According to HISS, ordered In0.5Ga0.5Sb [Pmc2_1] has a calculated smallest direct gap of 0.642 eV and a hole mass (harmonic mean over directions) of 0.094 m_e. Experimentally, In0.5Ga0.5Sb (alloy, F-43m) has a band gap of 0.43 eV and a hole mass of 0.28 m_e (polycrystal, 1.8e+19 carriers per cm³, 300 K, p-type, infrared reflectivity).